Simulation summary

Q: What does r2SCAN meta-GGA give for an O atom (bonded to 2 In, 1 Ga and 1 Zn; 3.00 Å from the defect) at interstitial H (charge -1; as a hydroxyl; nearest metals Zn at 2.5 Å, Zn at 2.6 Å, Ga at 2.7 Å, In at 2.8 Å and Ga at 3.0 Å) in amorphous InGaZnO_x (In/Ga/Zn molar ratio 2/1/1) (remark: not checked against measurements; a learned potential made the glass; the structure isn't a minimum in HSE06; metals trap two of the electrons, and in HSE06 such forms are almost never as stable as charge +1; includes a lasting rearrangement of the glass; without the cell's charged background, about 0.2 eV higher per unit of positive charge; with the core hole its sign may differ)?
A: The initial-state oxygen 1s core-electron binding energy minus its mean value in the film without defects is 0.69 eV and the initial-state chemical shift of the O 1s XPS binding energy from the same atom's defect-free value is 0.31 eV.